With ωB97M-V//ωB97X-D3(BJ), we obtain for Co(CO)2⁺ → CO⁺ + Co(CO) (gas phase) (remark: not checked against measurements; the double hybrid and the other functionals disagree; unsure, as CCSD(T) disagrees; spin-contaminated) a dissociation energy at 0 K of 9.15 eV. Calculations on the gas-phase dissociation Si(OMe)2(OiPr)⁺ → Si(OMe)(OiPr) + OCH3⁺ (rearranged) with ωB97M-V//ωB97X-D3(BJ) (remark: not checked against measurements) yield a dissociation energy at 0 K of 4.00 eV. Calculations on the gas-phase dissociation VCl3I⁻ → VCl3 + I⁻ with ωB97M-V//ωB97X-D3(BJ) (remark: not checked against measurements; unsure, as CCSD(T) disagrees) yield a dissociation energy at 0 K of 2.76 eV. With ωB97M-V//ωB97X-D3(BJ), we obtain for the gas-phase dissociation Te(iPr)⁺ → Te + iPr⁺ (remark: not checked against measurements) a dissociation energy at 0 K of 1.19 eV. Calculations on the gas-phase dissociation GaMe2(nPr)⁻ → GaMe2 + nPr⁻ with ωB97M-V//ωB97X-D3(BJ) (remark: not checked against measurements; the ion is at best metastable) yield a dissociation energy at 0 K of 2.98 eV. Calculations on O loss from TaO2(OH)⁺ to give TaO(OH)⁺ in the gas phase with ωB97M-V//ωB97X-D3(BJ) (remark: not checked against measurements) yield a dissociation energy at 0 K of 4.25 eV. With ωB97M-V//ωB97X-D3(BJ), we obtain for Cl loss from VO2Cl⁺ to give VO2⁺ in the gas phase (remark: not checked against measurements; the double hybrid and the other functionals disagree) a dissociation energy at 0 K of 1.68 eV. With ωB97M-V//ωB97X-D3(BJ), we obtain for the gas-phase dissociation SiMe2(NCO)⁻ → SiMe2⁻ + NCO (remark: not checked against measurements) a dissociation energy at 0 K of 5.22 eV. Calculations on the gas-phase dissociation ScCl2(OiPr)⁻ → ScCl(OiPr) + Cl⁻ with ωB97M-V//ωB97X-D3(BJ) (remark: not checked against measurements) yield a dissociation energy at 0 K of 2.90 eV. Calculations on the dissociation of IrOCl⁻ into IrCl⁻ and O in the gas phase with ωB97M-V//ωB97X-D3(BJ) (remark: not checked against measurements; a ground state's spin is unsure) yield a dissociation energy at 0 K of 5.87 eV. With ωB97M-V//ωB97X-D3(BJ), we obtain for the gas-phase dissociation GaMe2(SH)⁺ → GaMe(SH)⁺ + CH3 (remark: not checked against measurements) a dissociation energy at 0 K of 0.83 eV. With ωB97M-V//ωB97X-D3(BJ), we obtain for the gas-phase dissociation SiEt(NMe2)2⁺ → Si(NMe2)2 + C2H5⁺ (remark: not checked against measurements) a dissociation energy at 0 K of 4.49 eV. With ωB97M-V//ωB97X-D3(BJ), we obtain for the gas-phase dissociation Rh(thd)⁻ → Rh⁻ + thd (thd: 2,2,6,6-tetramethyl-3,5-heptanedionato) (remark: not checked against measurements; a ground state's spin is unsure; spin-contaminated; an atom's spin-orbit lowering may be too small) a dissociation energy at 0 K of 3.16 eV. With ωB97M-V//ωB97X-D3(BJ), we obtain for the gas-phase dissociation P(SiH3)⁺ (rearranged) → P + SiH3⁺ (remark: not checked against measurements) a dissociation energy at 0 K of 2.80 eV. With ωB97M-V//ωB97X-D3(BJ), we obtain for the gas-phase dissociation ZrEtCl⁺ → ZrCl + C2H5⁺ (remark: not checked against measurements; a ground state's spin is unsure) a dissociation energy at 0 K of 4.68 eV. With ωB97M-V//ωB97X-D3(BJ), we obtain for the CF2I⁺ + I dissociation channel of the isolated, rearranged CF2I2⁺ ion (remark: not checked against measurements) a dissociation energy at 0 K of 0.45 eV. With ωB97M-V//ωB97X-D3(BJ), we obtain for the gas-phase dissociation TiCl2(OMe)2⁺ → TiCl(OMe)2 + Cl⁺ (remark: not checked against measurements) a dissociation energy at 0 K of 6.98 eV. Calculations on the reaction C2F5Cl⁺(g) → CF2ClCF2(g) + F⁺(g) (parent molecule: chloropentafluoroethane) with ωB97M-V//ωB97X-D3(BJ) (remark: not checked against measurements) yield a dissociation energy at 0 K of 10.89 eV. Calculations on ZrF2(OH)⁺ → OH⁺ + ZrF2 (gas phase) with ωB97M-V//ωB97X-D3(BJ) (remark: not checked against measurements; a ground state's spin is unsure) yield a dissociation energy at 0 K of 11.42 eV. Calculations on CoO⁺ → O⁺ + Co (gas phase) with ωB97M-V//ωB97X-D3(BJ) (remark: not checked against measurements; the double hybrid and the other functionals disagree) yield a dissociation energy at 0 K of 9.15 eV. With ωB97M-V//ωB97X-D3(BJ), we obtain for the gas-phase dissociation SnCl3(NC4H8)⁺ → SnCl3 + NC4H8⁺ (rearranged) (ligand: pyrrolidino) (remark: not checked against measurements; the ion is at best metastable) a dissociation energy at 0 K of -0.33 eV. With ωB97M-V//ωB97X-D3(BJ), we obtain for the gas-phase dissociation Ru(EtCp)Et(CO)⁻ (rearranged) → RuEt(CO) + EtCp⁻ (remark: not checked against measurements) a dissociation energy at 0 K of 3.12 eV. With ωB97M-V//ωB97X-D3(BJ), we obtain for F loss from ClF2⁺ to give ClF⁺ in the gas phase (remark: not checked against measurements) a dissociation energy at 0 K of 2.55 eV. Calculations on the gas-phase dissociation AlMe(nBu)⁻ → AlMe + nBu⁻ with ωB97M-V//ωB97X-D3(BJ) (remark: not checked against measurements) yield a dissociation energy at 0 K of 2.60 eV.